| Formula | Case | Method | Remark | Activation barrier from the adsorbed state [eV] | E_TS − E(separated reactants) [eV] |
|---|---|---|---|---|---|
| aminated monoclinic HfO2(001), with 3.8 bridging NH2 and 3.8 bridging OH per nm² | reaction HfCl4 → HfCl3* + Cl*, 1.06 nm² cell | optB88-vdW//r²SCAN+rVV10 | r2SCAN+rVV10 missed its lab check on barriers; a lower path may exist; the slab has a lower form | 1.65 | -0.51 |